Computed values

Crystal	Symmetry	Method	Density of electronic states at ε_F [per eV per atom]
Al1 La1 Ni1 Zn2	Imm2, no. 44	r2SCAN meta-GGA	0.75
Au2 In1 Rh1	P4/mmm, no. 123	r2SCAN meta-GGA	0.23
Mg2 Rh1 Zn6	P3̄m1, no. 164	r2SCAN meta-GGA	0.31
Y3Pt8Ag	R3m	r2SCAN meta-GGA	0.53
Ca2Au7In	P-4m2	r2SCAN meta-GGA	0.31
CaMg2Au4Al	R-3m	r2SCAN meta-GGA	0.34
Ba8 Cu2 Rh1	C2/m, no. 12	r2SCAN+rVV10	0.60
Ga4 Mg2 Nb1	I4/mmm, no. 139	r2SCAN meta-GGA	0.36
La6PtSe5	C2/m	r2SCAN+rVV10	0.43
C1 Cu1 Ru1 Y2	P4/mmm, no. 123	r2SCAN meta-GGA	0.44
Ta3Nb2Pt	P4/mmm	r2SCAN meta-GGA	0.77
Ge3 Ru1 Sr1	P6₃/mmc, no. 194	r2SCAN meta-GGA	0.17
Hf4WZn3	P4/mmm	r2SCAN meta-GGA	0.45
Sr2PdAg3	Pmm2	r2SCAN meta-GGA	0.36
Sr2In5Ga3	P-4m2	r2SCAN meta-GGA	0.21
Ge3 Mg2 Y2	C2/m, no. 12	r2SCAN meta-GGA	0.36
Cr1 Fe3 Ti4	P4/mmm, no. 123	r2SCAN meta-GGA	0.50
Fe1 Pd1 Ti6	C2/m, no. 12	r2SCAN meta-GGA	0.81
Ca3 Ir3 Si8	F4̄3m, no. 216	r2SCAN meta-GGA	0.30
Au1 Pt3 Sc4	R3̄m, no. 166	r2SCAN meta-GGA	0.52
La5 Rh1 Zn2	Pbam, no. 55	r2SCAN meta-GGA	1.00
Ca2 Mg1 Si2	P4/mbm, no. 127	r2SCAN meta-GGA	0.46
ZrRu3Ga2	P-3m1	r2SCAN meta-GGA	0.59
Au1 Mg2 Sr2	C2/c, no. 15	r2SCAN meta-GGA	0.65
Ag5 Au2 Zn12	C2/m, no. 12	r2SCAN meta-GGA	0.23
Li3 Mn1 N3 Na1	R3̄, no. 148	r2SCAN meta-GGA	0.32
Ag2 Au9 Mn1	P4/mmm, no. 123	r2SCAN meta-GGA	0.30
SrCaInAl	F-43m	r2SCAN meta-GGA	0.50
Ir2 Sc3 Y1	Pmc2₁, no. 26	r2SCAN meta-GGA	0.99
RbV2Br8	P-1	r2SCAN+U+rVV10	0.46
Ga1 S3 Se2 Y6	C2/m, no. 12	r2SCAN meta-GGA	0.34
Ni3 O1 Pt1	Pm3̄m, no. 221	r2SCAN meta-GGA	0.61